Calculated properties

| formula | method | remark | adatom hop rate per path along the second-easiest diffusion direction at 25 °C [s⁻¹] | adatom hop rate per path along the second-easiest diffusion direction at 100 °C [s⁻¹] | adatom hop rate per path along the second-easiest diffusion direction at 250 °C [s⁻¹] | adatom hop rate per path along the second-easiest diffusion direction at 400 °C [s⁻¹] |
|---|---|---|---|---|---|---|
| isolated Na adatom on H-terminated Si(100)-(2×1) (one H per dimer atom) | transition-state theory on rev-vdW-DF2 with r2SCAN+rVV10's prefactor | the same calculation in r2SCAN+rVV10 missed its lab check on barriers | 820000 | 1.2e+07 | 2.6e+08 | 1.4e+09 |